Calculated properties

Task: estimate the vdW-DF3-opt1 result for La3Si2C2(100) in I4/mmm, no. 139 (3.8 Å film).
Answer: density of states within about 0.2 eV of the Fermi level 0.845 states/eV per atom

Q: What does r2SCAN give for Pd3Se4 in C2/m, no. 12?
A: The formation energy is -0.32 eV/atom.